DFT results

According to scattering in proportion to the density of states in r²SCAN with spin-orbit coupling, hexagonal TaNb2N3 (P-6m2) (temperature: 300) has a Seebeck coefficient S at 300 K and zero doping for a scattering rate proportional to the density of states of -31 uV/K. According to scattering in proportion to the density of states in r²SCAN with spin-orbit coupling, InGaN2 (P-4m2) (temperature: 300) has a Seebeck coefficient S at 300 K and zero doping for a scattering rate proportional to the density of states of -259 uV/K.